First-principles data

1. Ag5Ge in Cmmm: DFT (r2SCAN) bulk elastic modulus 99 GPa
2. Sc2InTe4 in Cmcm: r²SCAN+rVV10 bulk elastic modulus 48 GPa
3. Al4Mn3Rh in No. 10: DFT (r2SCAN) bulk elastic modulus 108 GPa
4. Ba3Cl3F6In in No. 176: DFT (r2SCAN) bulk elastic modulus 48 GPa
5. NH4Li(H2PO4)2 in P21/c: r²SCAN+rVV10 bulk elastic modulus 36 GPa
6. Y4AuSeS2 in P2/m: DFT (r2SCAN) bulk elastic modulus 82 GPa
7. cadmium metavanadate in No. 12: DFT (r2SCAN) bulk elastic modulus 39 GPa
8. Y6AlSb2 in P-62m: r²SCAN+rVV10 bulk elastic modulus 63 GPa
9. Ca2CuPd4Sb3 in No. 115: DFT (r2SCAN) bulk elastic modulus 91 GPa
10. Ti5Co4Au in P4/mmm: DFT (r2SCAN) bulk elastic modulus 157 GPa
11. AlMn5Nb4 in No. 123: DFT (r2SCAN) bulk elastic modulus 172 GPa
12. changchengite (BiIrS): DFT (r2SCAN) bulk elastic modulus 137 GPa